First-principles data

[r2SCAN+rVV10] orthorhombic (Pca2_1) Hf0.5Zr0.5O2(001) ferroelectric capacitor with Mo(110) electrodes at zero bias, 8 cation planes thick, ordered alloy, at -2% biaxial strain, bcc Mo strained to fit the film, abrupt single-domain model, polarization counted from cubic fluorite (remark: this method missed its lab check; includes any change in the interface's bonding): electron barrier with polarization pointing away from the electrode minus that with it pointing toward the electrode = -0.08 eV, ferroelectric modulation of the electron barrier height after scaling to a thick film (polarisation away from minus towards the electrode) = -0.08 eV, effective screening length λ_eff = -0.006 Å
[r2SCAN+rVV10] orthorhombic (Pca2_1) Hf0.5Zr0.5O2(111) ferroelectric capacitor with Ru(0001) electrodes at zero bias, 6 cation planes thick, ordered alloy, hcp Ru strained to fit the film, abrupt single-domain model, polarization counted from cubic fluorite, with 1/2 N added for each outermost cation at its top interface, at the top electrode (remark: this method missed its lab check; includes any change in the interface's bonding): electron barrier with polarization pointing away from the electrode minus that with it pointing toward the electrode = -0.05 eV, ferroelectric modulation of the electron barrier height after scaling to a thick film (polarisation away from minus towards the electrode) = -0.04 eV, effective screening length λ_eff = -0.006 Å